{"formula": "hexagonal La2O3", "case": "(F_O–V_O) defect complex, charge -1, spin 1, on the O site with 6 La at a mean 2.73 Å and the O site with 4 La at a mean 2.39 Å, about Cs symmetry, nucleus: La with 7 O at 2.32 to 2.75 Å, 6.62 Å from the atom with the most spin, mean of 2 alike", "xc": "DD-PBE0 on HSE06 geometries", "remark": "hardly checked against measurements for such a metal; the orbital term is left out, and may be large; the isotropic part lacks core polarization", "isotropic ¹³⁹La hyperfine coupling a [MHz]": 8.29, "axial ¹³⁹La hyperfine coupling b (A∥ = a + 2b) [MHz]": -0.15}